Calculated properties

Calculations on MoCl5 adsorbed on a full inhibitor layer of ethanol (bound by EtOH + OH* → C2H5O* + H2O; 3.4 per nm²) on non-crystalline SiO2 with 4.1 surface OH groups per square nanometer (surface cell area 1.45 nm², p = 10 Pa) with transition-state theory on r2SCAN+rVV10 (remark: not checked against measurements; one patch of a glass that a learned potential made; the slab has a lower form; with estimated vibrations) yield a log10(equilibrium coverage) of the molecularly adsorbed species at 400 °C, as a fraction of sites and with reactions neglected of -8.9.